{"compound": "InGaZnO4 (amorphous, low density, 5.53 g/cm³)", "system": "O atom (bonded to 1 In, 1 Ga and 2 Zn; 3.77 Å from the defect) at an O vacancy (charge 0; the missing O was bonded to 3 In and 1 Zn; nearest metals In at 1.7 Å, Zn at 2.0 Å, In at 2.5 Å, In at 2.9 Å and In at 2.9 Å)", "method": "r2SCAN", "remark": "such values missed their lab check; a learned potential made the glass", "quadrupole coupling C_Q of ¹⁷O [MHz]": 2.26, "field-gradient asymmetry η": 0.33}